Simulation summary

Ta2NbC3 [P-62m] by PET-OMat-S (machine-learned potential) -> elastic constant C44 66.79 GPa, highest zone-centre vibration of the computed cell 608.8 cm⁻¹
MnNi6Co [Amm2] by MEAM (force field) -> bulk modulus 186 GPa